Computed values

crystal & symmetry & case & theory & ionization potential [eV] \\
\hline
In2AlAs3 & Imm2 & (100) surface, 8.4 Å film & LDA & 5.15 \\